r²SCAN predicts that titanium iron boride (TiFeB₃) [No. 63] has a mean atoms-in-molecules (AIM) charge on Ti of 1.54 e, a mean atoms-in-molecules (AIM) charge on Fe of 0.52 e and a mean atoms-in-molecules (AIM) charge on B of -0.69 e.

r²SCAN predicts that lithium copper plutonium sulfide (Li₂Cu₂PuS₄) [No. 12] has a Cu 3d electron count per atom (filled states) of 9.7, a VBM-referenced center of mass of the occupied Cu 3d partial DOS of -2.18 eV, a Pu 6d electron count per atom (filled states) of 2.5, a Pu 5f electron count per atom (filled states) of 5.1, a VBM-referenced center of mass of the occupied Pu 5f partial DOS of -1.42 eV and a S 3p electron count per atom (filled states) of 4.8.